Calculated properties

crystal & space group & method & remark & result \\
\hline
Li3NiMnAlMo2O8 & C222, orthorhombic & r2SCAN+U & - & maximum local magnetic moment 4.13 μ_B; magnetisation μ_0M 0.00 T; energy of the lowest non-ferromagnetic order relative to the ferromagnetic state -127 meV per magnetic atom \\
GdRuO4 & P-1 & DFT (r2SCAN) & - & maximum local magnetic moment 6.86 μ_B; magnetisation μ_0M 0.55 T; energy of the lowest non-ferromagnetic order relative to the ferromagnetic state -75 meV per magnetic atom \\
MnCu4C2S2 & P1, triclinic & r2SCAN+rVV10 & - & maximum local magnetic moment 4.09 μ_B; magnetisation μ_0M 0.01 T; Fermi-level spin polarization magnitude 4 %; energy of the lowest non-ferromagnetic order relative to the ferromagnetic state -100 meV per magnetic atom \\
ZnHfRuO6 & P-1 & DFT (r2SCAN) & the magnetic order is undecided & maximum local magnetic moment 1.29 μ_B; magnetisation μ_0M 0.05 T; Fermi-level spin polarization magnitude 12 % \\
CuMgFeO3 & P2_1/c, monoclinic & r2SCAN+U & - & maximum local magnetic moment 3.84 μ_B; magnetisation μ_0M 0.00 T; energy of the lowest non-ferromagnetic order relative to the ferromagnetic state -66 meV per magnetic atom \\
Sc2SbTe5 & P1, triclinic & r2SCAN+rVV10 & - & maximum local magnetic moment 0.24 μ_B; magnetisation μ_0M 0.00 T; energy of the lowest non-ferromagnetic order relative to the ferromagnetic state -4 meV per magnetic atom \\
Ca7La2TbYO9 & Cmmm, orthorhombic & r2SCAN0 & 4f moments left out & maximum local magnetic moment 0.17 μ_B; magnetisation μ_0M 0.04 T \\
CdFe2Te4 & P2_1, monoclinic & DFT (r2SCAN) & - & maximum local magnetic moment 3.36 μ_B; magnetisation μ_0M 0.00 T; energy of the lowest non-ferromagnetic order relative to the ferromagnetic state -281 meV per magnetic atom \\
Cu3MoO6 & P-1, triclinic & DFT (r2SCAN) & - & maximum local magnetic moment 0.57 μ_B; magnetisation μ_0M 0.00 T; energy of the lowest non-ferromagnetic order relative to the ferromagnetic state -37 meV per magnetic atom \\
LiMn2Pd3 & P4/nmm, tetragonal & DFT (r2SCAN) & - & maximum local magnetic moment 4.15 μ_B; magnetisation μ_0M 0.01 T; Fermi-level spin polarization magnitude 1 %; energy of the lowest non-ferromagnetic order relative to the ferromagnetic state -74 meV per magnetic atom \\
Co2Pd5TlAs2 & I4/mmm, tetragonal & DFT (r2SCAN) & - & maximum local magnetic moment 1.00 μ_B; magnetisation μ_0M 0.00 T; Fermi-level spin polarization magnitude 0.00 %; energy of the lowest non-ferromagnetic order relative to the ferromagnetic state -11 meV per magnetic atom \\
Ni9N & P-31m & DFT (r2SCAN) & - & maximum local magnetic moment 0.83 μ_B; magnetisation μ_0M 0.00 T; Fermi-level spin polarization magnitude 0.00 %; energy of the lowest non-ferromagnetic order relative to the ferromagnetic state -10 meV per magnetic atom \\
Sr3MnGe4As2 & P-3m1, trigonal & DFT (r2SCAN) & - & maximum local magnetic moment 3.96 μ_B; magnetisation μ_0M 0.00 T; Fermi-level spin polarization magnitude 0.00 %; energy of the lowest non-ferromagnetic order relative to the ferromagnetic state -303 meV per magnetic atom \\
Cu2Hg2SnO5 & R-3m & r2SCAN+rVV10 & - & maximum local magnetic moment 0.75 μ_B; magnetisation μ_0M 0.00 T; Fermi-level spin polarization magnitude 0.00 %; energy of the lowest non-ferromagnetic order relative to the ferromagnetic state -24 meV per magnetic atom \\
Ti3CrC & Cmcm & DFT (r2SCAN) & - & maximum local magnetic moment 3.13 μ_B; magnetisation μ_0M 0.00 T; Fermi-level spin polarization magnitude 0.00 %; energy of the lowest non-ferromagnetic order relative to the ferromagnetic state -16 meV per magnetic atom \\
LaVMn2 & Cmcm & DFT (r2SCAN) & - & maximum local magnetic moment 3.94 μ_B; magnetisation μ_0M 0.01 T; Fermi-level spin polarization magnitude 3 % \\